First-principles data

According to HSE06 hybrid DFT, La4Ni4As2SbP (Imm2) (remark: doubtful: the cell and its end members may not have kept one structure) has an energy of mixing from La2Ni2AsP and La2Ni2AsSb in the P-6m2 structure of -0.560 meV/atom.